The reaction Cl* + H* → HCl(g) (recombinative desorption) at the two atoms of one dimer (Ga-Cl and As-H) on otherwise clean GaAs(001)-c(4×4)α (the dimer is the middle one of its block, 1.28 nm² cell) was studied in transition-state theory on rev-vdW-DF2//r2SCAN+rVV10 (remark: r2SCAN+rVV10 missed its lab check on barriers), where its log k (base 10, s⁻¹), 400 °C equals 6.2, its log k (base 10, s⁻¹), 550 °C equals 7.4 and its log k (base 10, s⁻¹), 700 °C equals 8.3.
Within HSE06, an N vacancy with added F near the interface of Al2SiO5 on GaN(0001) (0.8 Å into the GaN from interface 2, the N face, (000-1), of GaN against Al2SiO5) (remark: one site in one model) is found to have a total spin magnetic moment (q = +2) of 0.00 Bohr magnetons, a closest-neighbor bond length of the F atom, to Ga, charge state +2 of 2.028 Å and an IAO charge on the fluorine atom (q = +2) of -0.43 e.
Within PBEsol ΔSCF on HSE06 geometries, an O atom (bonded to 4 Hf at 2.21 to 2.32 Å; 2.9 Å from the defect's centre; 3.2 Å into the amorphous HfO2 from the interface) at an O vacancy (charge +2; 0.4 Å into the amorphous HfO2 from the interface) in a stack of amorphous HfO2 on amorphous In3GaZn2O8 (remark: atoms' shifts narrowly missed their lab check; one small model of the interface; includes a wider rearrangement of the stack; atoms move off their sites) is found to have an E<sub>B</sub>(O 1s, with defect) − E<sub>B</sub>(O 1s, same atom without defect) of 0.27 eV, an initial-state part of the defect-induced O 1s BE shift (same atom, with vs. without the defect) of 0.19 eV and a contribution of final-state screening to the oxygen 1s XPS shift compared with the same atom without the defect of 0.08 eV.
gaseous SnMe3(tBu) (name: (tert-butyl)trimethyltin) was studied in binary-encounter-Bethe (BEB) theory on G0W0 levels//ωB97X-D3(BJ) (remark: not checked against measurements), where its electron-impact total ionization cross section (TICS) at 70 eV equals 26.3 Å², its electron-impact total ionization cross section (TICS) at 100 eV equals 25.1 Å², its electron-impact total ionization cross section (TICS) at 200 eV equals 19.3 Å², its electron-impact total ionization cross section (TICS) at 500 eV equals 11.1 Å² and its electron-impact total ionization cross section (TICS) at 1000 eV equals 6.64 Å².
Within optB88-vdW//rev-vdW-DF2, the elementary step HI_ad → H_ad + I_ad on the Mo(110) surface in the presence of 3.6 coadsorbed PF<sub>3</sub> per nm² (1.12 nm² surface supercell) (remark: the same calculation in rev-vdW-DF2 missed its lab check on clean surfaces' barriers; the clean surface was searched harder than the layer; the saddle is mainly another motion than the bond's breaking; the clean surface's value is doubtful) is found to have a TS energy shift, covered minus clean surface, gas-referenced of -0.15 eV.
Within rev-vdW-DF2, an ordered monolayer of the carboxylic acid C7H6O2 (R-COOH → RCOO* + H*, R = phenyl, H* on a surface anion) on pristine MgO(100) (2-molecule cell, 4.55 molecules/nm²) is found to have an average number of bonds formed with the substrate of 2 per molecule and an average O(molecule)–Mg(surface) bond distance of 2.05 Å.
Within r2SCAN on HSE06 geometries, a chromium-on-tin substitution in tetragonal rutile tin dioxide (charge +2, spin 1, about C2v symmetry, nucleus: O with 1 Cr at 1.88 Å and 2 Sn at 2.13 to 2.16 Å, 1.88 Å from the atom with the most spin, mean of 4 alike) is found to have a Voronoi spin population of the atom of -0.004 electrons.
Within r2SCAN+rVV10, initially bare Au(100), after adsorbing 5.9 F per nm² (1.34 nm² cell) is found to have an initial-state mean Bader charge of the surface gold atoms that go on to bond 1 added F of -0.05 e, a Q<sub>Bader</sub> (mean, after modification) of surface Au bonded to 1 added F of 0.25 e, a mean Au–Au back-bond length before modification, for back bonds that stay intact, surface Au bonded to 1 of the added F of 2.891 Å and an avg. Au-Au back bond length, modified surface, intact bonds, surface Au with 1 added F of 2.892 Å.
A potassium-on-cobalt substitution in CoSi<sub>2</sub> (cobalt disilicide) (Fm-3m) was studied in RPBE on r2SCAN geometries (remark: not checked against measurements), where its defect formation energy of dissolved K, chemical potentials fixed by bulk K and bulk Co equals 6.68 eV.
An interstitial hydrogen atom next to antisite silicon on the carbon sublattice in 4H-silicon carbide (quasi-cubic (k) C site, total magnetic moment 1 μB for q = 0 and 0 μB for q = -1, metastable configuration for q = 0) was studied in HISS + one-dimensional multiphonon theory with HSE06 coupling (remark: one charge is never the lowest (negative U); other routes probably dominate; such values missed their lab check badly, and real capture can be far faster), where its electron trapping cross-section at 300 K, direct multiphonon mechanism, trap charge 0 before capture equals 9.4e-24 cm².
Within r2SCAN, thallium on the silicon site at the undissociated 60° dislocation in Si (silicon) (Fd-3m) (Burgers vector 1/2⟨110⟩, line along ⟨110⟩, glide plane (111), core structure: glide set, with a 5/7 ring and its core atoms paired along the line, one defect per 15.4 Å of line) (remark: not checked against measurements) is found to have a bulk defect level (0/-1) above E<sub>v</sub> of 0.11 eV.
Within r2SCAN, Cr migration by the interstitial mechanism in TiSi (Pnma) (axes b < c < a) is found to have a Bader charge of Cr in the lowest-energy configuration of -0.41 e, a magnetic moment of the chromium atom in the minimum-energy configuration of 0.26 Bohr magnetons, a ground-state relaxation volume of 16.9 Å^3, a shortest Cr–Ti interatomic distance in the most stable configuration of 2.26 Å and a shortest Cr–Si interatomic distance in the most stable configuration of 2.28 Å.
A titanium-site vacancy in rutile (titanium dioxide) (spin magnetic moments of 0 and 1 μB in charge states -2 and -3, respectively, metastable in charge state -3) was studied in r2SCAN + one-dimensional multiphonon theory with HSE06 coupling (remark: one charge is never the lowest (negative U); one charge would lose its carrier to a band; depends on the cell's size; such values missed their lab check badly, and real capture can be far faster), where its electron trapping cross-section at 300 K, direct multiphonon mechanism, trap charge -2 before capture equals 1.2e-16 cm².
Within r2SCAN+rVV10 on rev-vdW-DF2 geometries, an ordered monolayer of the alkyne C14H26 (R-C≡CH → RCC* + ½ H2, R = dodecyl) on pristine RuAl(110) (2-molecule cell, 3.19 molecules/nm²) (remark: not checked against measurements; r2SCAN+rVV10's magnetism here may be an artefact) is found to have a ΔE<sub>rxn</sub> per molecule (vs uncoated surface + gas, negative if favourable) of -3.30 eV and a bare-substrate work function of 4.82 eV.
The band of the O-H stretch of hydrogen-bonded OH bonded to two Al and Ti (the lower in wavenumber of 2 such; one mode per cell) at the reacting site after the step O-SiMe3* + TiCl4 → O-TiCl3* + SiMe3Cl (earlier: SiMe3(NMe2) binds at O-H and loses NMe2 as HNMe2) on hydroxylated α-Al2O3(0001), with 15.3 bridging OH per nm² (1.4 nm² cell) was studied in PBEsol (remark: such values missed their lab check in r2SCAN+rVV10; the product may have lower forms), where its vibrational frequency in the harmonic approximation equals 3220 cm⁻¹.
Within LDA, polar orthorhombic (Pca21) ZrO<sub>2</sub> with La on 12.5% of the cation sites and Mo on 6.25% of the cation sites (zero stress, one Zr<sub>26</sub>La<sub>4</sub>Mo<sub>2</sub>O<sub>64</sub> special quasirandom structure (SQS)) is found to have a ⟨ε^S⟩, static relative permittivity of 31.4, a long-axis (a) static dielectric constant, strain-clamped of 23.1, a b-axis static k value at fixed strain of 33.8 and a static dielectric constant parallel to the polarization axis c at constant strain of 37.2.